With r2SCAN meta-GGA, we obtain for an O atom (bonded to 1 In and 2 Ga; 3.03 Å from the defect) at an O vacancy (charge 0; the missing O was bonded to 1 In, 2 Ga and 1 Zn; nearest metals Ga at 1.6 Å, In at 1.6 Å, Zn at 1.9 Å, Ga at 3.2 Å and Ga at 3.2 Å) in amorphous In-Ga-Zn oxide (In:Ga:Zn = 1:2:1) (remark: not checked against measurements; a learned potential made the glass; includes a lasting rearrangement of the glass; with the core hole its sign may differ) an initial-state O 1s core-level binding energy shift relative to the O average in the defect-free film of -0.27 eV and an initial-state oxygen 1s core-electron binding energy minus that of the same atom without the defect of -0.13 eV.
Calculations on an O atom (bonded to 1 In, 1 Ga and 2 Zn; 3.57 Å from the defect) at interstitial H (charge -1; as H on metal; nearest metals Zn at 1.7 Å, Zn at 1.7 Å, Ga at 2.8 Å, Zn at 3.4 Å and Ga at 3.5 Å) in amorphous-phase InGaZnO₄ with r2SCAN meta-GGA (remark: not checked against measurements; a learned potential made the glass; usually not the lowest form at this charge; includes a lasting rearrangement of the glass; without the cell's charged background, about 0.2 eV higher per unit of positive charge; with the core hole its sign may differ) yield an initial-state O 1s core-level binding energy shift relative to the O average in the defect-free film of -0.19 eV and an initial-state oxygen 1s core-electron binding energy minus that of the same atom without the defect of 0.03 eV.
With r2SCAN meta-GGA, we obtain for an O atom (bonded to 1 In, 1 Ga and 1 Zn; 2.86 Å from the defect) at an O vacancy holding one H (charge +1; as H on metal; the missing O was bonded to 1 In, 1 Ga and 2 Zn; nearest metals Zn at 2.0 Å, Zn at 2.0 Å, In at 2.5 Å, Ga at 2.9 Å and Ga at 3.2 Å) in a-In–Ga–Zn–O with cation ratio In:Ga:Zn = 3:1:2 (remark: not checked against measurements; a learned potential made the glass; without the cell's charged background, about 0.2 eV higher per unit of positive charge; with the core hole its sign may differ) an initial-state O 1s core-level binding energy shift relative to the O average in the defect-free film of 0.18 eV and an initial-state oxygen 1s core-electron binding energy minus that of the same atom without the defect of 0.03 eV.
With r2SCAN meta-GGA, we obtain for an O atom (bonded to 1 In, 1 Ga and 2 Zn; 2.94 Å from the defect) at an O vacancy holding two H (charge +2; as one H on metal and a hydroxyl; the missing O was bonded to 3 In; nearest metals In at 2.0 Å, In at 2.2 Å, In at 2.2 Å, Ga at 3.0 Å and Zn at 3.1 Å) in a-In–Ga–Zn–O with cation ratio In:Ga:Zn = 4:2:3 (remark: not checked against measurements; a learned potential made the glass; without the cell's charged background, about 0.2 eV higher per unit of positive charge; with the core hole its sign may differ) an initial-state O 1s core-level binding energy shift relative to the O average in the defect-free film of -0.11 eV and an initial-state oxygen 1s core-electron binding energy minus that of the same atom without the defect of 0.20 eV.